Computed values

a shorted capacitor of tetragonal (P4mm) PbZr0.5Ti0.5O3 (001) between Pd(001) electrodes, 16 cation planes thick, ending in (Zr,Ti)O2 below and PbO above, ordered alloy, fcc Pd strained to fit the film, single domain; r²SCAN+rVV10 (remark: not checked against measurements; sensitive to the k-mesh; sensitive to spin; an interface reacted; such voltages were far off in lab checks, mostly with the wrong sign); built-in voltage V_bi (top minus bottom electron barrier, D = 0): 0.73 V
shorted FeCAP made of (001)-oriented Pca21 Hf₀.₅Zr₀.₅O₂ and (100)-oriented, oxygen-terminated IrO₂ electrodes, 8 cation planes thick, ordered alloy, rutile IrO2 strained to fit the film, abrupt single-domain model, polarization counted from cubic fluorite, with 1/2 O removed for each outermost cation at its top interface; TASK on r²SCAN+rVV10 geometries (remark: not checked against measurements; an electrode reconstructed; such voltages were far off in lab checks, mostly with the wrong sign); built-in voltage V_bi (top minus bottom electron barrier, D = 0): -0.87 V
zero-bias MIM junction of FE ZrO₂(001) (Pca2_1) with Mo(110) on both sides, 8 cation planes thick, bcc Mo strained to fit the film, abrupt single-domain model, polarization counted from cubic fluorite, with 1/2 O removed for each outermost cation at its top interface; LDA on r²SCAN+rVV10 geometries (remark: not checked against measurements; such voltages were far off in lab checks, mostly with the wrong sign); built-in voltage V_bi (top minus bottom electron barrier, D = 0): -0.18 V
shorted FeCAP made of (001)-oriented Pca21 ZrO₂ and (111)-oriented, titanium-terminated TiN electrodes, 8 cation planes thick, rock-salt TiN strained to fit the film, abrupt single-domain model, polarization counted from cubic fluorite, with 1 O removed for each outermost cation at its top interface; RPBE on r²SCAN+rVV10 geometries (remark: not checked against measurements; a band edge is near the Fermi level in r2SCAN+rVV10, so carriers may spill into the film; electrons in the film probably pin an interface's barrier; such voltages were far off in lab checks, mostly with the wrong sign); built-in voltage V_bi (top minus bottom electron barrier, D = 0): 0.07 V